Calculated properties

Q: What does r2SCAN+U give for beta-dinickel diphosphate?
A: The Neel temperature is 9.4 K, the mean field temperature is 17 K, the Curie Weiss temperature is -14 K, the magnon bandwidth is 6.8 meV and the fastest magnon speed is 2.0 km/s.

Q: What does r2SCAN+rVV10 give for CaBr2·6H2O in P321?
A: The quadrupole coupling size (Br) is 52.1 MHz and the highest NQR line (Br) is 26.1 MHz.